Calculated properties

[r2SCAN+rVV10] C3H9SBr in P21/m: shear modulus = 5.0 GPa, Young's modulus = 13.1 GPa, Poisson ratio = 0.32, density = 1.81 g/cm³, hydrostatic bulk modulus = 11.4 GPa, universal anisotropy index = 4.2
[DFT (r2SCAN)] Sr2Zn3Al5 in Ibam: shear modulus = 41.1 GPa, Young's modulus = 101 GPa, Poisson ratio = 0.22, density = 4.04 g/cm³, hydrostatic bulk modulus = 60.5 GPa, universal anisotropy index = 0.43
[DFT (r2SCAN)] TaP2 in C2/m: shear modulus = 122 GPa, Young's modulus = 297 GPa, Poisson ratio = 0.21, density = 8.44 g/cm³, hydrostatic bulk modulus = 170 GPa, universal anisotropy index = 0.27; vs lab value: density = 8.521 g/cm³ (X-ray)
[DFT (r2SCAN)] Ba2Al7Si in P-4m2: shear modulus = 37.4 GPa, Young's modulus = 91.5 GPa, Poisson ratio = 0.22, density = 3.50 g/cm³, hydrostatic bulk modulus = 55.0 GPa, universal anisotropy index = 0.15
[DFT (r2SCAN)] Ca4Ta2O9 in P-3c1: shear modulus = 56.5 GPa, Young's modulus = 148 GPa, Poisson ratio = 0.31, density = 5.48 g/cm³, hydrostatic bulk modulus = 126 GPa, universal anisotropy index = 0.35
[DFT (r2SCAN)] Ca2CuAlO5 in Ima2: shear modulus = 69.5 GPa, Young's modulus = 179 GPa, Poisson ratio = 0.29, density = 3.98 g/cm³, hydrostatic bulk modulus = 141 GPa, universal anisotropy index = 0.16
[DFT (r2SCAN)] Hf2Mn in Fd-3m: shear modulus = 61.3 GPa, Young's modulus = 152 GPa, Poisson ratio = 0.24, density = 11.9 g/cm³, hydrostatic bulk modulus = 98.6 GPa, universal anisotropy index = 0.01
[r2SCAN+U] BaCo2(AsO4)2 in R-3: shear modulus = 41.0 GPa, Young's modulus = 102 GPa, Poisson ratio = 0.24, density = 5.19 g/cm³, hydrostatic bulk modulus = 54.4 GPa, universal anisotropy index = 1.3
[DFT (r2SCAN)] SrCa2RhO5 in Immm: shear modulus = 65.5 GPa, Young's modulus = 169 GPa, Poisson ratio = 0.29, density = 4.87 g/cm³, hydrostatic bulk modulus = 134 GPa, universal anisotropy index = 2.0
[DFT (r2SCAN)] Sr2IrIn6 in P-3m1: shear modulus = 19.0 GPa, Young's modulus = 50.6 GPa, Poisson ratio = 0.33, density = 7.54 g/cm³, hydrostatic bulk modulus = 49.3 GPa, universal anisotropy index = 0.31
[DFT (r2SCAN)] Zr4C2ON in P2/m: shear modulus = 153 GPa, Young's modulus = 376 GPa, Poisson ratio = 0.23, density = 6.90 g/cm³, hydrostatic bulk modulus = 230 GPa, universal anisotropy index = 0.07
[DFT (r2SCAN)] Pd2InGe in P21/m: shear modulus = 29.5 GPa, Young's modulus = 81.6 GPa, Poisson ratio = 0.38, density = 9.14 g/cm³, hydrostatic bulk modulus = 114 GPa, universal anisotropy index = 2.6
[DFT (r2SCAN)] Nb4WGe3 in I4/mcm: shear modulus = 110 GPa, Young's modulus = 279 GPa, Poisson ratio = 0.27, density = 9.84 g/cm³, hydrostatic bulk modulus = 205 GPa, universal anisotropy index = 0.15
[DFT (r2SCAN)] Sr2TiPt4Ge3 in P-4m2: shear modulus = 31.9 GPa, Young's modulus = 87.6 GPa, Poisson ratio = 0.37, density = 10.3 g/cm³, hydrostatic bulk modulus = 112 GPa, universal anisotropy index = 1.6
[DFT (r2SCAN)] Hf3MnFe2 in P4/mmm: shear modulus = 70.0 GPa, Young's modulus = 176 GPa, Poisson ratio = 0.25, density = 12.1 g/cm³, hydrostatic bulk modulus = 119 GPa, universal anisotropy index = 0.08
[DFT (r2SCAN)] MnFe3As4 in Pm: shear modulus = 70.4 GPa, Young's modulus = 161 GPa, Poisson ratio = 0.14, density = 7.37 g/cm³, hydrostatic bulk modulus = 74.4 GPa, universal anisotropy index = 0.31